Simulation summary

1. HfVPd6 in P4/mmm: r2SCAN meta-GGA Fermi-level density of states 0.29 per eV per atom
2. orthorhombic PtRhW in Imm2: r2SCAN meta-GGA Fermi-level density of states 0.53 per eV per atom
3. tetragonal CdGe2Nd2 in P4/mbm: r2SCAN meta-GGA Fermi-level density of states 0.34 per eV per atom
4. CaCuGe in Pnma: r2SCAN meta-GGA Fermi-level density of states 0.28 per eV per atom
5. La2Ni2Ga3Sn in Cmmm: r2SCAN meta-GGA Fermi-level density of states 0.58 per eV per atom
6. orthorhombic AlLa2Rh2 in Immm: r2SCAN meta-GGA Fermi-level density of states 0.67 per eV per atom
7. rhombohedral CuPtZn6 in R-3m: r2SCAN meta-GGA Fermi-level density of states 0.22 per eV per atom
8. monoclinic Nb5Pt2Ta4 in C2/m: r2SCAN meta-GGA Fermi-level density of states 0.68 per eV per atom